According to r2SCAN+rVV10, Ni2FeTe3 [P2_1/m, No. 11] has a mean Bader charge (Ni) of -0.05 e, a mean Bader charge (Fe) of 0.62 e and a mean Bader charge (Te) of -0.18 e.
According to r2SCAN, TiIrPtZn [F-43m, No. 216] has a wavelength (dip in reflectance) of 480 nm and a reflectance (dip in reflectance) of 42 %.
When Zn(IO3)2 (phase not stated) is measured, the density is 5.063 g/cm³ (278 K). At the r2SCAN level, zinc iodate (Zn(IO3)2) [P2_1, No. 4] shows an energy above hull of 0.0 meV/atom, a cohesive energy of 2.96 eV/atom, a density of 5.15 g/cm³ and a formation energy with spin-orbit coupling of -0.612 eV/atom.
According to r2SCAN, CaMgPt [Pnma] has a resistivity times mean free path along worst axis of 21.0 ×10⁻¹⁶ Ω m².